{"compound": "near-interface Ge vacancy in SiO2/Si0.5Ge0.5(001) (Si0.5Ge0.5 pseudomorphic to Si)", "system": "6.4 Å into the Si0.5Ge0.5 from interface 1, site bonded to 2 Ge + 2 Si, E_F at the Si0.5Ge0.5 VBM, vs. Ge", "method": "HSE", "remark": "one site in one model; the defect moves or rebonds away from this site; not checked against measurements", "formation energy (charge -4) [eV]": 6.31}
{"compound": "θ-TaN(0001), with a full layer of NH in the places of the next N", "system": "band of the antisymmetric Ta-N stretch of NH bonded to three Ta (the lower in wavenumber of 2 such; 17 modes per cell), 0.9 nm² cell", "method": "rev-vdW-DF2", "remark": "an idealized termination", "mean length of the stretching bonds [Å]": 2.100}
{"compound": "migration of ruthenium in the plane of the coincidence interface between Ir(111) and the Ti-terminated (111) face of TiN", "system": "surface cell ratio 16:13, misorientation 13.9°, ε1 = 0.8% and ε2 = 0.8% in TiN", "method": "GGA-PBEsol", "remark": "the same calculation in r2SCAN missed its lab check; an idealized interface; metastable, as the host can rebuild around the defect; not relaxed in its magnetic state", "segregation energy from its most stable site in bulk Ir (negative if bound) [eV]": 0.03}
{"compound": "amorphous Ga-Zn oxide (Ga:Zn = 1:1)", "system": "Ga atom (neighbours O at 1.85, 1.89, 1.96 and 2.24 Å; H at 1.60 Å; nearest metal Ga at 2.89 Å; 1.6 Å from the defect) at an O vacancy holding one H (charge +1; as H on metal; the missing O was bonded to 2 Ga and 1 Zn; nearest metals Ga at 1.8 Å, Zn at 2.0 Å, Ga at 3.1 Å, Ga at 3.5 Å and Zn at 3.6 Å)", "method": "r²SCAN", "remark": "not checked against measurements; a learned potential made the glass; without the cell's charged background, about 0.2 eV higher per unit of positive charge; with the core hole its sign may differ", "initial-state Ga 1s binding-energy shift (relative to its element's mean in the defect-free film) [eV]": 0.43, "initial-state Ga 1s binding-energy shift (relative to the same atom without the defect) [eV]": 0.23}
{"compound": "Mo(110)/wz-Al0.67Sc0.33N(0001)/Mo(110) heterostructure under short-circuit conditions", "system": "8 cation planes thick, ordered alloy with zigzag chains of the rarer cation, at -1% biaxial strain, bcc Mo strained to fit the film, abrupt single-domain model, planes counted from the interface that the polarization points away from", "method": "r2SCAN+rVV10", "remark": "not checked against measurements; the electrode is strained by up to 5.3%", "density of states at the Fermi level in cation plane 7 [per eV per cation]": 0.010, "density of states at the Fermi level in cation plane 8 [per eV per cation]": 0.055}
{"compound": "β-Si3N4 (0001) covered by 6.0 F and 6.0 NH per square nanometre", "system": "Zr atom (in C6H18N3Zr; bonded to 3 N, and to F of the surface) of reacted Zr(NMe2)4 (split into C6H18FN3Zr (with F from the slab, with no bond to the surface) and C2H6N (on Si)), 0.67 nm⁻² coverage", "method": "HSE06 ΔSCF on r2SCAN+rVV10 geometries", "remark": "its lab check passed, but had no case like this; its calibration, in a metal, may not carry over; other products may be lower; less sure for a transition metal in a compound", "core-level Zr 3d5/2 binding energy (from the vacuum level of the adsorbate-free surface, calibrated to one measured line) [eV]": 186.05}
{"compound": "w-aluminum nitride", "system": "As at the N position, spin-polarized, total moment 2 μB at charge state +2 and 1 μB at charge state +1", "method": "HSE", "remark": "the spin is unsure; such values missed their lab check", "relaxation energy (charge +2, from the geometry of charge +1) [eV]": 0.63, "Huang Rhys factor (charge +2, from the geometry of charge +1)": 13, "effective phonon energy (charge +2, along the +2/+1 configuration coordinate) [meV]": 39, "relaxation energy (charge +1, from the geometry of charge +2) [eV]": 0.70, "Huang Rhys factor (charge +1, from the geometry of charge +2)": 14, "effective phonon energy (charge +1, along the +2/+1 configuration coordinate) [meV]": 42}
{"compound": "zinc-blende ZnS", "space_group": "F-43m", "system": "interstitial B, in the growth that favours it most, with chemical potentials relative to the elements of -0.04 eV for B", "method": "r2SCAN with HSE06 band edges", "remark": "a lower state may be missing; not checked against measurements", "formation energy with Fermi level at valence band top (charge +2) [eV]": 1.53, "formation energy with Fermi level at valence band top (charge +1) [eV]": 2.47, "formation energy with Fermi level at valence band top (charge 0) [eV]": 4.59, "formation energy with Fermi level at valence band top (charge -1) [eV]": 7.43, "formation energy with Fermi level in mid gap [eV]": 4.16}
{"compound": "ferroelectric orthorhombic hafnium oxide", "system": "C at the O position, O site in a shell of 4 Hf, mean radius 2.18 Å, charge states +4 and +3 with net moments of 0 μB and 1 μB respectively, the +4 state being metastable", "method": "DD-r2SCAN", "remark": "it has rearranged away from the named sites; such values missed their lab check", "emission width at 0 K (electron capture at charge +4) [eV]": 0.55, "emission width at 0 K (hole capture at charge +3) [eV]": 0.57}
{"compound": "elementary step NbF5* → NbF4* + F* on NbSi2(10-12) (Si termination) with CH3 pre-adsorbed at 6.5 per nm²", "system": "surface cell area 1.53 nm²", "method": "harmonic transition-state theory on rev-vdW-DF2", "remark": "this method missed its lab check on clean surfaces' barriers; the surface itself rearranges; an adsorbed state may be short-lived; the layer rearranges into a higher form than its reference, and a lower one may exist; may include a further rebuilding of the surface; only an estimate, as no saddle converged; may be too fast, as any rise to the separated fragments isn't counted", "log10 of the forward rate constant in s⁻¹ (200 °C)": -1.6, "log10 of the forward rate constant in s⁻¹ (300 °C)": 0.3, "log10 of the forward rate constant in s⁻¹ (400 °C)": 1.7}
{"compound": "gas-phase reaction Co(acac)(C4H6) → Co(acac) + butadiene", "system": "C4H6: butadiene, acac: acetylacetonato", "method": "CCSD(T)//PBE0-D3(BJ)", "remark": "not checked against measurements; a ground state's spin is unsure; a large T1 diagnostic; the program warned about an electronic state", "bond dissociation enthalpy at 298 K [kJ/mol]": 222.8}
{"compound": "single magnesium adatom at the B-type step edge, with its triangular microfacet, on rhodium (111)", "method": "transition-state theory on PBEsol", "remark": "the same calculation in r2SCAN+rVV10 missed its lab check on barriers", "rate per path of descending the step by a hop (25 °C) [s⁻¹]": 140, "rate per path of descending the step by a hop (100 °C) [s⁻¹]": 17000, "rate per path of descending the step by a hop (250 °C) [s⁻¹]": 3.8e+06, "rate per path of descending the step by a hop (400 °C) [s⁻¹]": 7.7e+07}
{"compound": "HfHF* → HfH* + F* on Hf/N-terminated HfN(100)", "method": "harmonic transition-state theory on optB88-vdW//rev-vdW-DF2", "remark": "the same calculation in rev-vdW-DF2 missed its lab check on barriers", "log10 of the forward rate constant in s⁻¹ (200 °C)": -3.2, "log10 of the forward rate constant in s⁻¹ (300 °C)": -0.4, "log10 of the forward rate constant in s⁻¹ (400 °C)": 1.6, "log10 of the backward rate constant in s⁻¹ (300 °C, per site at unit coverages)": 6.4}
{"compound": "α-gallium nitride", "system": "Pd at the Ga position, charge -1, spin 1, about Cs symmetry, nucleus: Ga with 4 N at 1.90 to 1.96 Å, 3.24 Å from the atom with the most spin, mean of 2 alike", "method": "r2SCAN on HSE06 geometries", "remark": "the isotropic part lacks core polarization; in a test radical the isotropic part was over 25% off the all-electron value", "isotropic ⁶⁹Ga hyperfine coupling a [MHz]": -20.4, "axial ⁶⁹Ga hyperfine coupling b (A∥ = a + 2b) [MHz]": 0.60}
{"compound": "anatase (titanium dioxide)", "system": "diffusion of interstitial Au, path: the lowest for long-range travel, charge +3", "method": "r²SCAN", "remark": "not checked against measurements", "lowest principal value of the saddle's elastic dipole less the ground state's orientation average (positive if it expands the crystal) [eV]": -5.5, "middle principal value of the saddle's elastic dipole less the ground state's orientation average (positive if it expands the crystal) [eV]": 4.1, "highest principal value of the saddle's elastic dipole less the ground state's orientation average (positive if it expands the crystal) [eV]": 10.4}
{"compound": "AlP (aluminum phosphide)", "space_group": "F-43m, cubic", "system": "under (111)[-1-12] shear, all other stress components relaxed", "method": "r²SCAN", "remark": "not checked against measurements; approximate; only a few wavevectors were tested", "true stress at the first instability (an elastic one) [GPa]": 14.3, "engineering shear strain at the first instability [%]": 27.8}
{"compound": "SiO2/Si(001) interface at a compressive biaxial strain of 1.5%", "system": "Si atom (bonded to 3 Si at 2.33 to 2.38 Å; 0.0 Å from the defect's centre; 0.9 Å into the Si from the interface) at a Si dangling bond (backed by three Si) (charge 0; spin moment 1 μB; 0.9 Å into the Si from the interface) in a stack", "method": "HSE", "remark": "one small model of the interface", "intrinsic-atomic-orbital (IAO) charge of Si (ground state) [e]": -0.01}
{"compound": "non-crystalline In–Ga–Zn oxide with [In]:[Ga]:[Zn] = 1:3:6", "system": "Ga atom (bonded to 4 O at 1.82 to 1.89 Å) (the lower in coupling of 2 such), melt-quench model no. 7, without defects", "method": "LAK on r2SCAN geometries", "remark": "such values missed their lab check; a learned potential made the glass", "quadrupole coupling C_Q of ⁷¹Ga [MHz]": 13.2}
{"compound": "tetragonal (P42/nmc) HfO2 with Y on 6.25% of the cation sites and compensating vacancies on 1.56% of the O sites, with the dopants filling adjacent cation planes in turn, normal to the polar phase's b axis", "system": "stress-free, Hf30Y2O63 cell", "method": "DFT-LDA", "remark": "not checked against measurements; the tetragonal cell is distorted, and is tetragonal only on average; the cell is held, and may deform if free", "mean optical permittivity": 5.13}
{"compound": "SiC (silicon carbide)", "space_group": "F-43m, cubic", "system": "under (001)[110] shear, all other stress components relaxed", "method": "r²SCAN", "distance between the Si-C neighbours that the load stretches most (at 0% shear strain) [Å]": 1.886, "distance between the Si-C neighbours that the load stretches most (at 1.4% shear strain) [Å]": 1.894, "distance between the Si-C neighbours that the load stretches most (at 3.5% shear strain) [Å]": 1.907, "distance between the Si-C neighbours that the load stretches most (at 7% shear strain) [Å]": 1.930, "distance between the Si-C neighbours that the load stretches most (at 10.5% shear strain) [Å]": 1.956, "distance between the Si-C neighbours that the load stretches most (at 14% shear strain) [Å]": 1.985}
{"compound": "otherwise bare AlAs(110)", "system": "reaction Ga(C2H5)2* → GaC2H5* + H* + C2H4(g) (β-hydride elimination; the group's β H atom goes to a surface Al atom that is three or more bonds from its site) at two bonded surface atoms (Al-H and As-Ga(C2H5)2), 1.36 nm² surface cell", "method": "transition-state theory on r2SCAN+rVV10", "remark": "not checked against measurements; the products lie above the transition state", "log10 of the rate constant of crossing the barrier in s⁻¹ (400 °C)": 4.1, "log10 of the rate constant of crossing the barrier in s⁻¹ (550 °C)": 5.7, "log10 of the rate constant of crossing the barrier in s⁻¹ (700 °C)": 6.8}
{"compound": "hydroxylated monoclinic ZrO2(-111) surface (4.5 bridging OH/nm²)", "system": "surface O atom (bonded to H and Zr, and to Ga of the adsorbate; 0.9 Å above the adsorbate-free surface's top heavy atom) beside intact adsorbed GaEt3, 0.75 nm⁻² coverage", "method": "HSE06 ΔSCF on r2SCAN+rVV10 geometries", "remark": "its lab check passed, but had no case like this; a bond of the surface opens", "core-level O 1s binding energy (from the vacuum level of the adsorbate-free surface, calibrated to one measured line) [eV]": 535.95, "core-level O 1s binding-energy shift (relative to the substrate's own line) [eV]": 1.32}
{"compound": "[Ni(HO2)(H2O2)(O2)(H2O)3](aq)", "system": "octahedral, quartet, ligand bound by 2 O and 1 OH, protonated at O ×2 and coordinated O; ligand, in any protonation state: peroxide", "method": "ωB97M-V/SMD//B3LYP-D4 with 12 explicit outer waters", "remark": "a ligand is largely a radical, so the oxidation state is only formal", "total intrinsic atomic orbital charge on the outer waters [e]": 0.20}
{"compound": "the reaction N2O* → NO* + N* on Ru(0001) precovered with 2.9 CH2CHCH2 per nm²", "system": "1.02 nm² cell", "method": "harmonic transition-state theory on RPBE//rev-vdW-DF2", "log10 of the forward rate constant in s⁻¹ (200 °C)": 12.1, "log10 of the forward rate constant in s⁻¹ (300 °C)": 12.2, "log10 of the forward rate constant in s⁻¹ (400 °C)": 12.3, "log10 of the backward rate constant in s⁻¹ (300 °C, per site at unit coverages)": -5.0, "log10 of the reaction probability per collision from the gas (300 °C, if the layer doesn't block it)": -2.3}
{"compound": "zinc-blende InAs", "space_group": "F-43m", "system": "Sn on In's site, charge +1", "method": "PBEsol (partly with r2SCAN force constants) + T-matrix", "remark": "not checked against measurements; the defect's scattering is probably a little low; a charged defect's resonance can depend on the cell's size; the host's gap nearly or wholly closes in this functional", "lowest resonant phonon-scattering frequency (sharp or broad, from the scattering phase shifts) [THz]": 2.2}
{"compound": "Cu (copper)", "space_group": "Fm-3m, cubic", "system": "brittle cleavage along a (111) sheet of Sn solutes occupying Cu lattice sites, Sn areal density 9.04 nm⁻², i.e. 1 per 2 in-plane primitive cells, uncharged cell, interlayer spacing 2.06 Å at the cut", "method": "PBEsol on rescaled r2SCAN geometries", "remark": "not checked against measurements; the guests by themselves already part the crystal", "change in the rigid work of separation per Sn atom (from the pure crystal's) [eV]": -1.25, "peak traction (in rigid separation, estimated at r2SCAN's peak opening) [GPa]": 9.88, "relative change in the peak traction (from the pure crystal's, estimated at r2SCAN's peak opening) [%]": -58.1}
{"compound": "RhAl (rhodium aluminide)", "space_group": "Pm-3m, cubic", "system": "freestanding 5.05 nm (110) film, conduction along [1-10] at 300 K, 24 atomic planes thick", "method": "r²SCAN", "remark": "not checked against measurements", "ballistic conductance per width (Fermi level shifted by -0.2 eV) [G₀/nm]": 22.2, "ballistic conductance per width (Fermi level shifted by -0.1 eV) [G₀/nm]": 22.9, "ballistic conductance per width (Fermi level shifted by +0.1 eV) [G₀/nm]": 25.9, "ballistic conductance per width (Fermi level shifted by +0.2 eV) [G₀/nm]": 29.8}
{"compound": "diffusion of the interstitial C along the coherent interface of C54 TiSi2(001) with O-terminated α-quartz SiO2(0001)", "system": "surface unit cell ratio 1:1, rotation angle 0.1°, SiO2 strain -2.9% and -3.4%, axis convention a < b < c", "method": "r²SCAN", "remark": "this method missed its lab check; an idealized interface", "migration barrier (along [110]) [eV]": 2.15, "migration barrier (in the plane, perpendicular to [110]) [eV]": 2.15, "migration barrier in the easiest direction minus the bulk's [eV]": 1.18, "migration barrier in the easiest direction minus the bulk's, plus the segregation energy [eV]": -0.77}
{"compound": "amorphous In-Ga-O with In:Ga = 2:1", "system": "O atom (bonded to 2 In and 1 Ga; 2.76 Å from the defect) at interstitial H (charge +1; as a hydroxyl; nearest metals Ga at 2.2 Å, Ga at 2.5 Å, In at 2.7 Å, In at 2.8 Å and Ga at 2.8 Å)", "method": "r²SCAN", "remark": "not checked against measurements; a learned potential made the glass; without the cell's charged background, about 0.2 eV higher per unit of positive charge; with the core hole its sign may differ", "initial-state O 1s binding-energy shift (relative to its element's mean in the defect-free film) [eV]": -0.53, "initial-state O 1s binding-energy shift (relative to the same atom without the defect) [eV]": 0.19}
{"compound": "SiH3Cl adsorbed on the PF3-precovered (2.6 nm⁻²), Ni/Si-terminated NiSi(111) surface", "system": "surface cell area 1.16 nm²", "method": "rev-vdW-DF2", "remark": "an adsorbed state may be short-lived", "longest Si-H bond length within the adsorbate [Å]": 1.50, "Si-Cl bond length within the adsorbate [Å]": 2.07}
{"compound": "isolated Ni adatom on strained Mo(110) (in-plane ε_xx = ε_yy = −1.5%)", "method": "GGA-PBEsol", "remark": "not checked against measurements", "hopping diffusion barrier in the easiest direction [eV]": 0.441}
{"compound": "lone nickel adatom on monolayer MoSe2", "method": "GGA-PBEsol", "remark": "the same calculation in r2SCAN+rVV10 missed its lab check on barriers", "hopping diffusion barrier in the easiest direction [eV]": 0.962}